| Compound | Symmetry | Case | Functional | Remark | Result |
|---|---|---|---|---|---|
| Sc2Au3In | P-3m1 | - | PET-OMat-S (machine-learned potential) | - | shear modulus (Hill average) 26.28 GPa; Young's modulus (Hill average) 72.09 GPa; elastic constant C11 149.2 GPa; elastic constant C12 80.22 GPa; elastic constant C13 62.98 GPa; elastic constant C33 137.0 GPa |
| CsPbTlBr6(11-20) surface | P312 | 11.3 Å film | r2SCAN+rVV10 | - | electron affinity 4.85 eV |
| Ta4Mo3(100) surface | C2/m | 10.1 Å film | r2SCAN | - | mean distance to the nearest neighbour 2.703 Å; distance between the film's outermost nuclei 8.999 Å; shortest distance between two atoms 2.634 Å |
| Ba3BiO | R-3m | antimony on the bismuth site, 1 in 7 | r2SCAN+D4 | - | density of states within about 0.4 eV of the Fermi level 0.510 states/eV per atom |
| Sn2F3Cl | P213 | Se substituting for Cl, 1 in 4 | r2SCAN | - | net spin moment of the cell 1 μB |
| LuMn2C2 | Fddd | - | r2SCAN+rVV10 | - | density of states within about 0.4 eV of the Fermi level 0.676 states/eV per atom |
| Sc3Au2Ga4(001) surface | C2/m | 14.6 Å film | r2SCAN+SOC | doubtful: it includes the strain energy of another functional's geometry | surface energy 1.14 J/m2 |
| La2AuGe | Fm-3m | - | PBEsol | - | elastic constant C44 14.45 GPa; Poisson's ratio (Hill average) 0.413; longitudinal speed of sound in a polycrystal 3.121 km/s; transverse speed of sound in a polycrystal 1.202 km/s; elastic Debye temperature 137.6 K |
| Cu3AgGe4P4S4 | R3m | - | PBEsol | - | energy of formation -0.21 eV/atom |
| YNiIn | P-62m | (10-10) surface, 12.7 Å film | r2SCAN+rVV10 | - | work function 3.39 eV |
| gray tin (tin) | - | substitutional molybdenum, 1 in 32 | r2SCAN | - | net spin moment of the cell 2.015 μB; largest spin moment on one atom 1.944 μB |
| SnGe4C(100) surface | I-4m2 | 7.6 Å film, hydrogen-capped | HSE06 | doubtful: it includes the strain energy of another functional's geometry | surface energy relative to the bulk and H2 molecules -0.317 J/m² |
| In2GaSb3 | P-4m2 | - | HISS+SOC | - | calculated band gap 0.26 eV |
| HfRu3C | Pm-3m | neutral ruthenium monovacancy, 40-atom cell, from the pure elements | r2SCAN+SOC | - | defect formation energy 1.84 eV |
| BaLaCuSe3 | Pnma | strontium on the lanthanum site, 1 in 8 | PET-MAD-S 1.6+D3(BJ) (machine-learned potential) | - | substitution energy 1.03 eV |
| LaTaGe | - | (100) film, about 8 Å thick (on the ordered crystal's own axes), with Sc for the outermost La | HISS | - | calculated band gap 0.00 eV |